Calculated properties

* α-cristobalite SiO2(101) with 4.9 single silanols per nm², band of the Si-O stretch of OH bonded to Si (the lower in wavenumber of 2 such; 2 modes per cell) at the reacting site after the step O-SiMe3* + Sn(NMe2)4 → O-Sn(NMe2)3* + SiMe3(NMe2) (earlier: SiMe3(NMe2) binds at O-H and loses NMe2 as HNMe2), 1.6 nm² cell: DFT (PBEsol) (remark: such values missed their lab check in r2SCAN+rVV10; the product may have lower forms) harmonic wavenumber (intensity-weighted mean) 897 cm-1